Computed values

Ga4AlBAs6 (P3m1), +2% biaxial strain in the (11-20) plane by HSE => theoretical smallest direct gap 0.572 eV, energy relative to the unstrained cell 8.978 meV/atom, mean in-plane stress, positive in tension 3.319 GPa
Zr2Fe2Ir4CoNi3Ga4 (Fmm2) by PET-OMat-S (machine-learned potential) => lowest optical phonon at the zone centre (negative if imaginary) 53.27 cm⁻¹
GaB5N4P2 (P-6m2) by MS-B86bl (remark: doubtful) => electron effective mass 0.41 electron masses
Bi6S2Te7 (C2/m), biaxially strained by -1.5% in the (100) plane by GW (G0W0 from r²SCAN) => theoretical smallest direct gap 0.728 eV
intermetallic Nb5Mn (P4/mmm) by PET-OMat-S (machine-learned potential) (remark: without LO-TO splitting) => highest zone-center phonon 248 cm⁻¹
intermetallic BaAu2 (P6/mmm) by PET-OMat-S (machine-learned potential) => formation energy -0.76 eV per atom
intermetallic Nb3Ru2Mo3 (Immm) by GGA-PBEsol => volume 15.6 Å³ per atom
InGa5N3As3 (Pmm2) by MS1 => volume 17.4 Å³ per atom
vanadium molybdenum niobium sulfide (VMoNbS6) (Cm) by PBEsol+DMFT => theoretical band gap 0.00 eV
intermetallic TiPt3Al5 (Imm2), uniaxial [100] strain of +2% by r²SCAN => volume 17.6 Å³ per atom
NaLiMgZrSe4 (P2/m), uniaxial [100] strain of -0.5% by CHGNet 0.3.0 (machine-learned potential) => energy relative to the unstrained cell 0.057 meV/atom, uniaxial stress, positive in tension -0.161 GPa
Ba4Mg8SnBiAs6 (I-42m) by r²SCAN => volume 26.6 Å³ per atom
intermetallic V2CoAl (Immm) by r²SCAN => volume 12.3 Å³ per atom
chromium iron nitride (Cr2FeN) (P63/mmc) by LDA (remark: without LO-TO splitting) => highest zone-center phonon 681 cm⁻¹
Co3Sb (Pm-3m) by GGA-PBEsol => bulk modulus 225 GPa
cadmium aluminum bismuth oxide (Cd2AlBiO6) (R3) by GGA-PBEsol => theoretical smallest direct gap 0.300 eV
cesium gallium chloride (CsGaCl3) (Pm-3m), P1 starting geometry by r²SCAN => bulk modulus 35 GPa
intermetallic Fe3CoPtNi7 (Pmm2) by r²SCAN => volume 11.4 Å³ per atom
yttrium tungsten sulfide (Y6WS12) (R-3) by PET-OMAD-S (machine-learned potential) => elastic constant C44 30.52 GPa, Poisson's ratio (Hill average) 0.318, longitudinal speed of sound in a polycrystal 4.792 km/s, transverse speed of sound in a polycrystal 2.477 km/s, elastic Debye temperature 293.0 K
intermetallic Co2AlPb2 (P-3m1) by r²SCAN => density 9.478 g/cm³, mean distance to the nearest neighbour 2.543 Å, lattice constant a 4.032 Å, lattice constant c 6.960 Å, mean distance from the Pb site to its 11 nearest neighbours 3.205 Å
C2H6Zn (P21/c) by r²SCAN+D3(BJ) (remark: doubtful) => hole mass (harmonic mean over directions) 2.307 m_e
HfSnMgN (Cmcm) by HSE => theoretical band gap 0.00 eV
Co2Ga2Ge (P-3m1) by PBEsol+DMFT => largest lasting moment of a d shell in the paramagnet 0.139 μB, largest instantaneous moment of a d shell 1.362 μB, mass enhancement of the quasiparticles 1.341
intermetallic Nb3MoRu2 (P4/mmm), biaxially strained by -2% in the (001) plane by r²SCAN => lattice constant a 3.124 Å, lattice constant c 9.681 Å, density 10.14 g/cm³, mean distance to the nearest neighbour 2.719 Å, shortest distance from Mo to its first shell of neighbours 2.717 Å, longest distance from Mo to its first shell of neighbours 2.717 Å